Simulation summary

Q: What does r2SCAN+rVV10 give for cubic InSb (110) grown on orthorhombic BaTiO₃ (010)?
A: The interface separation energy is 0.600 J m⁻², the shortest nearest-neighbour distance across the interface is 2.14 Å and the interfacial dipole energy is 0.651 eV.

Q: What does r2SCAN+rVV10 give for fcc Pt (111) grown on trigonal Ti₆O (0001)?
A: The interface separation energy is 6.47 J m⁻², the shortest nearest-neighbour distance across the interface is 2.38 Å and the CPD is 1.15 eV.